Relaxed structures from a DFT study of InMe3 adsorbed on bare Au(111)

They can include metastable forms and reference structures, such as a clean host or a free molecule. Learned potentials proposed many of the starting structures, and made any amorphous part.

A slab (Au64C3H9In), relaxed in r2SCAN+rVV10 with the first 32 atoms held:
77
Lattice="11.5975 0 0 -5.7987 10.0437 0 0 0 28" pbc="T T F"
Au 0 1.674 5
Au 2.899 1.674 5
Au 5.799 1.674 5
Au 8.698 1.674 5
Au -1.45 4.185 5
Au 1.45 4.185 5
Au 4.349 4.185 5
Au 7.248 4.185 5
Au -2.899 6.696 5
Au 0 6.696 5
Au 2.899 6.696 5
Au 5.799 6.696 5
Au -4.349 9.207 5
Au -1.45 9.207 5
Au 1.45 9.207 5
Au 4.349 9.207 5
Au 1.45 0.837 7.367
Au 4.349 0.837 7.367
Au 7.248 0.837 7.367
Au 10.148 0.837 7.367
Au 0 3.348 7.367
Au 2.899 3.348 7.367
Au 5.799 3.348 7.367
Au 8.698 3.348 7.367
Au -1.45 5.859 7.367
Au 1.45 5.859 7.367
Au 4.349 5.859 7.367
Au 7.248 5.859 7.367
Au -2.899 8.37 7.367
Au 0 8.37 7.367
Au 2.899 8.37 7.367
Au 5.799 8.37 7.367
Au 2.84 0.031 9.71
Au 5.74 0.033 9.714
Au 8.642 0.033 9.714
Au 11.544 0.03 9.71
Au 1.392 2.548 9.724
Au 4.291 2.542 9.714
Au 7.191 2.544 9.718
Au 10.091 2.542 9.714
Au -0.057 5.055 9.726
Au 2.84 5.056 9.724
Au 5.743 5.056 9.714
Au 8.64 5.056 9.714
Au -1.503 7.563 9.723
Au 1.392 7.564 9.726
Au 4.287 7.563 9.725
Au 7.191 7.568 9.71
Au -0.09 1.71 12.096
Au 2.821 1.712 12.097
Au 5.715 1.724 12.109
Au 8.612 1.722 12.107
Au -1.549 4.224 12.093
Au 1.367 4.215 12.109
Au 4.28 4.225 12.092
Au 7.164 4.231 12.109
Au -2.998 6.744 12.098
Au 5.725 6.744 12.098
Au -0.103 6.753 12.111
Au 2.829 6.752 12.11
Au -4.433 9.254 12.106
Au -1.542 9.266 12.099
Au 1.363 9.272 12.093
Au 4.271 9.265 12.095
In 1.342 5.911 14.617
H 0.477 3.229 14.881
H 2.259 3.247 14.882
H -1.429 6.446 14.871
H 4.098 6.503 14.892
H -0.558 8.002 14.88
H 3.198 8.042 14.863
C 1.363 3.78 15.197
C -0.521 6.958 15.189
C 3.177 7.003 15.191
H 1.361 3.843 16.291
H -0.464 6.919 16.283
H 3.11 6.984 16.285

A slab (Au64C3H9In), relaxed in r2SCAN+rVV10 with the first 32 atoms held:
77
Lattice="11.5975 0 0 -5.7987 10.0437 0 0 0 28" pbc="T T F"
Au 0 1.674 5
Au 2.899 1.674 5
Au 5.799 1.674 5
Au 8.698 1.674 5
Au -1.45 4.185 5
Au 1.45 4.185 5
Au 4.349 4.185 5
Au 7.248 4.185 5
Au -2.899 6.696 5
Au 0 6.696 5
Au 2.899 6.696 5
Au 5.799 6.696 5
Au -4.349 9.207 5
Au -1.45 9.207 5
Au 1.45 9.207 5
Au 4.349 9.207 5
Au 1.45 0.837 7.367
Au 4.349 0.837 7.367
Au 7.248 0.837 7.367
Au 10.148 0.837 7.367
Au 0 3.348 7.367
Au 2.899 3.348 7.367
Au 5.799 3.348 7.367
Au 8.698 3.348 7.367
Au -1.45 5.859 7.367
Au 1.45 5.859 7.367
Au 4.349 5.859 7.367
Au 7.248 5.859 7.367
Au -2.899 8.37 7.367
Au 0 8.37 7.367
Au 2.899 8.37 7.367
Au 5.799 8.37 7.367
Au 2.842 0.032 9.726
Au 5.737 0.031 9.725
Au 8.642 0.036 9.71
Au 11.544 0.032 9.723
Au 1.391 2.544 9.715
Au 4.294 2.545 9.714
Au 7.195 2.542 9.71
Au 10.088 2.543 9.71
Au -0.058 5.053 9.714
Au 2.842 5.055 9.718
Au 5.742 5.055 9.715
Au 8.64 5.06 9.724
Au -1.509 7.567 9.723
Au 1.393 7.567 9.715
Au 4.29 7.567 9.714
Au 7.192 7.567 9.726
Au -0.092 1.736 12.098
Au 2.815 1.74 12.092
Au 5.721 1.732 12.096
Au 8.615 1.722 12.106
Au -1.529 4.225 12.098
Au 1.367 4.235 12.109
Au 4.264 4.235 12.107
Au 7.159 4.223 12.096
Au -2.982 6.728 12.11
Au -0.07 6.735 12.092
Au 2.814 6.743 12.109
Au 5.699 6.739 12.093
Au -4.452 9.265 12.112
Au -1.519 9.264 12.11
Au 1.378 9.256 12.097
Au 4.253 9.257 12.099
In -3.005 8.434 14.624
H 4.871 0.311 14.865
H 1.145 0.674 14.876
H -2.382 5.679 14.886
H 7.443 5.866 14.881
H -0.207 8.724 14.887
H 5.893 9.278 14.88
C -3.212 6.311 15.2
C -1.064 9.324 15.192
C -4.742 9.679 15.193
H -3.206 6.372 16.294
H -1.127 9.314 16.286
H -4.688 9.641 16.287

A slab (Au64C3H9In), relaxed in r2SCAN+rVV10 with the first 32 atoms held:
77
Lattice="11.5975 0 0 -5.7987 10.0437 0 0 0 28" pbc="T T F"
Au 0 1.674 5
Au 2.899 1.674 5
Au 5.799 1.674 5
Au 8.698 1.674 5
Au -1.45 4.185 5
Au 1.45 4.185 5
Au 4.349 4.185 5
Au 7.248 4.185 5
Au -2.899 6.696 5
Au 0 6.696 5
Au 2.899 6.696 5
Au 5.799 6.696 5
Au -4.349 9.207 5
Au -1.45 9.207 5
Au 1.45 9.207 5
Au 4.349 9.207 5
Au 1.45 0.837 7.367
Au 4.349 0.837 7.367
Au 7.248 0.837 7.367
Au 10.148 0.837 7.367
Au 0 3.348 7.367
Au 2.899 3.348 7.367
Au 5.799 3.348 7.367
Au 8.698 3.348 7.367
Au -1.45 5.859 7.367
Au 1.45 5.859 7.367
Au 4.349 5.859 7.367
Au 7.248 5.859 7.367
Au -2.899 8.37 7.367
Au 0 8.37 7.367
Au 2.899 8.37 7.367
Au 5.799 8.37 7.367
Au 2.845 0.031 9.707
Au 5.763 0.03 9.712
Au 1.396 2.533 9.709
Au 4.298 2.541 9.712
Au 7.202 2.535 9.71
Au 10.101 2.538 9.716
Au 8.648 5.049 9.718
Au -0.053 5.057 9.723
Au 2.853 5.056 9.713
Au 5.747 5.055 9.712
Au -1.49 7.559 9.718
Au 1.404 7.562 9.704
Au 7.193 7.566 9.717
Au 8.676 0.018 9.763
Au 11.517 0.02 9.761
Au 4.296 7.6 9.767
Au 2.836 1.719 12.107
Au 5.727 1.722 12.094
Au -0.058 1.754 12.101
Au 8.621 1.758 12.097
Au -1.525 4.234 12.121
Au 1.38 4.208 12.102
Au 4.285 4.214 12.102
Au 7.175 4.225 12.116
Au -2.966 6.732 12.102
Au 2.829 6.71 12.081
Au 5.756 6.706 12.092
Au -4.386 9.248 12.087
Au -1.534 9.26 12.096
Au 1.363 9.256 12.086
Au -0.101 6.722 12.152
Au 4.312 9.265 12.309
In 1.412 7.565 14.417
C 4.36 9.326 14.42
H 5.256 9.866 14.719
H 4.4 8.302 14.789
H 3.473 9.851 14.774
H 6.619 0.122 15.077
H 3.44 5.822 15.063
H 1.875 5.018 15.241
H -0.633 9.166 15.208
C 2.425 5.938 15.443
C 0.432 9.214 15.439
H 2.443 6.14 16.514
H 0.592 9.124 16.514

A slab (Au64C3H9In), relaxed in rev-vdW-DF2 with the first 32 atoms held:
77
Lattice="11.688 0 0 -5.844 10.1221 0 0 0 28.2184" pbc="T T F"
Au 0 1.687 5.039
Au 2.922 1.687 5.039
Au 5.844 1.687 5.039
Au 8.766 1.687 5.039
Au -1.461 4.218 5.039
Au 1.461 4.218 5.039
Au 4.383 4.218 5.039
Au 7.305 4.218 5.039
Au -2.922 6.748 5.039
Au 0 6.748 5.039
Au 2.922 6.748 5.039
Au 5.844 6.748 5.039
Au -4.383 9.279 5.039
Au -1.461 9.279 5.039
Au 1.461 9.279 5.039
Au 4.383 9.279 5.039
Au 1.461 0.844 7.425
Au 4.383 0.844 7.425
Au 7.304 0.844 7.425
Au 10.227 0.844 7.425
Au 0 3.374 7.425
Au 2.922 3.374 7.425
Au 5.844 3.374 7.425
Au 8.766 3.374 7.425
Au -1.461 5.905 7.425
Au 1.461 5.905 7.425
Au 4.383 5.905 7.425
Au 7.304 5.905 7.425
Au -2.922 8.435 7.425
Au 0 8.435 7.425
Au 2.922 8.435 7.425
Au 5.844 8.435 7.425
Au 2.863 0.031 9.787
Au 5.786 0.033 9.79
Au 8.71 0.033 9.79
Au 11.635 0.031 9.786
Au 1.404 2.569 9.8
Au 4.326 2.562 9.79
Au 7.248 2.563 9.794
Au 10.171 2.562 9.79
Au -0.055 5.095 9.802
Au 2.863 5.095 9.799
Au 5.789 5.095 9.79
Au 8.709 5.095 9.79
Au -1.513 7.622 9.799
Au 1.404 7.622 9.802
Au 4.321 7.622 9.8
Au 7.249 7.627 9.786
Au -0.087 1.725 12.188
Au 2.844 1.726 12.19
Au 5.762 1.736 12.201
Au 8.682 1.735 12.199
Au -1.557 4.259 12.185
Au 1.379 4.252 12.207
Au 4.313 4.258 12.184
Au 7.222 4.264 12.201
Au -3.017 6.796 12.19
Au -0.098 6.805 12.209
Au 2.852 6.801 12.206
Au 5.771 6.796 12.189
Au -4.465 9.326 12.199
Au -1.55 9.336 12.19
Au 1.378 9.341 12.185
Au 4.306 9.335 12.188
In 1.356 5.967 14.772
H 0.457 3.278 15.036
H -1.422 6.53 15.045
H 4.132 6.534 15.045
H -0.525 8.089 15.042
H 3.23 8.09 15.048
H 2.256 3.283 15.056
C 1.351 3.822 15.363
C -0.504 7.04 15.359
C 3.213 7.04 15.364
H 1.337 3.902 16.463
H -0.43 7.001 16.46
H 3.145 6.998 16.464

A slab (Au64C3H9In), relaxed in vdW-DF2 with the first 32 atoms held:
77
Lattice="12.3119 0 0 -6.1559 10.6624 0 0 0 29.7248" pbc="T T F"
Au 0 1.777 5.308
Au 3.078 1.777 5.308
Au 6.156 1.777 5.308
Au 9.234 1.777 5.308
Au -1.539 4.443 5.308
Au 1.539 4.443 5.308
Au 4.617 4.443 5.308
Au 7.694 4.443 5.308
Au -3.078 7.109 5.308
Au 0 7.109 5.308
Au 3.078 7.109 5.308
Au 6.156 7.109 5.308
Au -4.617 9.774 5.308
Au -1.539 9.774 5.308
Au 1.539 9.774 5.308
Au 4.617 9.774 5.308
Au 1.539 0.889 7.821
Au 4.617 0.889 7.821
Au 7.694 0.889 7.821
Au 10.773 0.889 7.821
Au 0 3.554 7.821
Au 3.078 3.554 7.821
Au 6.156 3.554 7.821
Au 9.234 3.554 7.821
Au -1.539 6.22 7.821
Au 1.539 6.22 7.821
Au 4.617 6.22 7.821
Au 7.694 6.22 7.821
Au -3.078 8.886 7.821
Au 0 8.886 7.821
Au 3.078 8.886 7.821
Au 6.156 8.886 7.821
Au 3.014 0.034 10.311
Au 6.096 0.037 10.307
Au 9.176 0.033 10.311
Au 12.252 0.034 10.313
Au 1.477 2.696 10.311
Au 4.558 2.699 10.313
Au 7.634 2.7 10.313
Au 10.714 2.697 10.311
Au -0.062 5.37 10.313
Au 3.022 5.362 10.306
Au 6.096 5.364 10.313
Au 9.17 5.363 10.306
Au -1.594 8.027 10.315
Au 1.473 8.029 10.314
Au 4.558 8.034 10.311
Au 7.632 8.034 10.311
Au -1.645 4.489 12.845
Au 1.455 4.487 12.839
Au -3.183 7.154 12.84
Au 2.996 7.156 12.839
Au -1.632 9.836 12.843
Au 1.444 9.837 12.846
Au -0.095 1.826 12.867
Au 2.983 1.829 12.871
Au 6.061 1.834 12.872
Au 9.14 1.829 12.866
Au 4.529 4.491 12.87
Au 7.595 4.492 12.872
Au -0.091 7.155 12.916
Au 6.061 7.162 12.87
Au -4.711 9.827 12.868
Au 4.525 9.828 12.868
H -0.957 4.444 15.888
H 0.827 4.45 15.893
H -2.824 7.653 15.872
H 2.671 7.675 15.894
H -1.938 9.201 15.89
H 1.77 9.215 15.881
In -0.075 7.105 16.179
C -0.068 4.864 16.361
C -2.023 8.217 16.354
C 1.859 8.238 16.359
H -0.07 4.601 17.422
H -2.259 8.34 17.413
H 2.083 8.378 17.419

A slab (Au64C3H9In), relaxed in rev-vdW-DF2 with the first 32 atoms held:
77
Lattice="11.688 0 0 -5.844 10.1221 0 0 0 28.2184" pbc="T T F"
Au 0 1.687 5.039
Au 2.922 1.687 5.039
Au 5.844 1.687 5.039
Au 8.766 1.687 5.039
Au -1.461 4.218 5.039
Au 1.461 4.218 5.039
Au 4.383 4.218 5.039
Au 7.305 4.218 5.039
Au -2.922 6.748 5.039
Au 0 6.748 5.039
Au 2.922 6.748 5.039
Au 5.844 6.748 5.039
Au -4.383 9.279 5.039
Au -1.461 9.279 5.039
Au 1.461 9.279 5.039
Au 4.383 9.279 5.039
Au 1.461 0.844 7.425
Au 4.383 0.844 7.425
Au 7.304 0.844 7.425
Au 10.227 0.844 7.425
Au 0 3.374 7.425
Au 2.922 3.374 7.425
Au 5.844 3.374 7.425
Au 8.766 3.374 7.425
Au -1.461 5.905 7.425
Au 1.461 5.905 7.425
Au 4.383 5.905 7.425
Au 7.304 5.905 7.425
Au -2.922 8.435 7.425
Au 0 8.435 7.425
Au 2.922 8.435 7.425
Au 5.844 8.435 7.425
Au 2.869 0.032 9.781
Au 5.809 0.03 9.787
Au 8.744 0.017 9.839
Au 11.608 0.02 9.834
Au 1.409 2.554 9.783
Au 4.333 2.561 9.787
Au 7.259 2.555 9.785
Au 10.179 2.558 9.791
Au -0.054 5.096 9.797
Au 2.875 5.097 9.789
Au 5.792 5.095 9.787
Au 8.715 5.088 9.794
Au -1.503 7.617 9.792
Au 1.415 7.621 9.779
Au 7.249 7.624 9.791
Au 4.329 7.659 9.843
Au 2.86 1.733 12.198
Au 5.774 1.734 12.186
Au -0.056 1.768 12.188
Au 8.69 1.768 12.187
Au 1.391 4.242 12.189
Au 4.318 4.248 12.194
Au -1.538 4.265 12.213
Au 7.23 4.257 12.207
Au -2.99 6.783 12.194
Au -0.104 6.773 12.24
Au 2.848 6.768 12.179
Au 5.798 6.76 12.183
Au -4.419 9.32 12.174
Au -1.544 9.331 12.183
Au 1.378 9.323 12.181
Au 4.349 9.338 12.415
C 4.421 9.406 14.538
In 1.38 7.601 14.555
H 5.326 9.953 14.825
H 4.467 8.375 14.906
H 3.529 9.934 14.895
H 6.689 0.1 15.239
H 3.432 5.882 15.237
H -0.655 9.257 15.323
H 1.866 5.032 15.357
C 2.397 5.964 15.591
C 0.411 9.274 15.581
H 2.373 6.162 16.671
H 0.552 9.153 16.663

A slab (Au64C3H9In), relaxed in vdW-DF2 with the first 32 atoms held:
77
Lattice="12.3119 0 0 -6.1559 10.6624 0 0 0 29.7248" pbc="T T F"
Au 0 1.777 5.308
Au 3.078 1.777 5.308
Au 6.156 1.777 5.308
Au 9.234 1.777 5.308
Au -1.539 4.443 5.308
Au 1.539 4.443 5.308
Au 4.617 4.443 5.308
Au 7.694 4.443 5.308
Au -3.078 7.109 5.308
Au 0 7.109 5.308
Au 3.078 7.109 5.308
Au 6.156 7.109 5.308
Au -4.617 9.774 5.308
Au -1.539 9.774 5.308
Au 1.539 9.774 5.308
Au 4.617 9.774 5.308
Au 1.539 0.889 7.821
Au 4.617 0.889 7.821
Au 7.694 0.889 7.821
Au 10.773 0.889 7.821
Au 0 3.554 7.821
Au 3.078 3.554 7.821
Au 6.156 3.554 7.821
Au 9.234 3.554 7.821
Au -1.539 6.22 7.821
Au 1.539 6.22 7.821
Au 4.617 6.22 7.821
Au 7.694 6.22 7.821
Au -3.078 8.886 7.821
Au 0 8.886 7.821
Au 3.078 8.886 7.821
Au 6.156 8.886 7.821
Au 3.025 0.011 10.291
Au 6.087 0.04 10.286
Au 1.493 2.66 10.277
Au 4.559 2.715 10.313
Au 7.638 2.698 10.287
Au 10.728 2.68 10.298
Au -0.04 5.377 10.322
Au 3.055 5.411 10.307
Au 6.091 5.382 10.303
Au 9.18 5.37 10.309
Au -1.563 8.011 10.32
Au 1.504 8.027 10.333
Au 7.61 8.018 10.31
Au 9.223 0.013 10.365
Au 6.061 10.636 10.395
Au 4.507 8.087 10.551
Au -0.078 1.855 12.825
Au 9.155 1.88 12.82
Au 1.517 4.369 12.759
Au -4.577 9.79 12.833
Au 1.418 9.889 12.764
Au 3.037 1.784 12.887
Au 6.086 1.851 12.881
Au -1.615 4.488 12.865
Au 4.559 4.468 12.896
Au 7.625 4.461 12.905
Au 6.163 7.04 12.878
Au -3.123 7.121 12.887
Au -1.6 9.847 12.906
Au -0.158 7.161 12.993
Au 2.876 7.044 13.057
Au 4.636 9.717 13.191
C 4.697 9.889 15.344
In 1.265 6.923 15.518
H 5.643 10.354 15.604
H 3.85 10.502 15.638
H 4.626 8.878 15.738
H 1.461 9.694 15.765
H 2.026 4.305 16.058
H 0.247 4.414 16.089
C 1.175 4.881 16.417
C 1.216 8.931 16.5
H 0.203 9.082 16.874
H 1.927 8.943 17.326
H 1.198 4.969 17.502
